Computed values

TiCoNiAl2 (Pc, No. 7), (2,2) superlattice by r2SCAN meta-GGA => calculated band-gap energy 0.00 eV
LaCoGa2Bi (P4/mmm, No. 123) by vdW-DF => elastic constant C33 82.50 GPa, elastic constant C44 14.48 GPa, Poisson's ratio from the Hill-averaged bulk and shear moduli 0.319, polycrystalline P-wave velocity 3.344 km s⁻¹, transverse sound velocity vt of the polycrystalline aggregate 1.725 km s⁻¹, Debye temperature derived from elastic moduli 196.6 K
Ir3Au2 (R-3m, No. 166) by r2SCAN meta-GGA => electronic DOS in a window of about ±0.4 eV centered on the Fermi energy 0.973 states/eV per atom
Mg2Pd3Au3 (P21/m, No. 11), (2,2) superlattice by PET-OMat-S (machine-learned potential) => heat of formation -0.47 eV atom⁻¹
NbFeNi2 (P4/mmm, No. 123) by SCAN => calculated band-gap energy 0.00 eV
Mo3MnIn2C2 (P3m1, No. 156) by HLE17 => net spin moment 0.27 μ_B/atom
ordered Hf2Zr1.5Ti1.5Rh (R-3m, No. 166), (1,1) superlattice by SevenNet-0 (machine-learned potential) => heat of formation -0.21 eV atom⁻¹
BaSrCaMgCd2Sb2As2 (Cm, No. 8), (2,2) superlattice by HSE06 hybrid DFT => D_calc 5.217 g/cm³, average nearest-neighbor distance 2.935 angstrom, unit-cell edge length a 18.28 angstrom, cell length b 4.483 angstrom, c 14.10 angstrom, lattice parameter β (conventional cell) 90.48 deg